Simulation summary

## Ti8CoIr [P21/m]
r2SCAN results
density of states within about 0.4 eV of the Fermi level: 1.179 states/eV per atom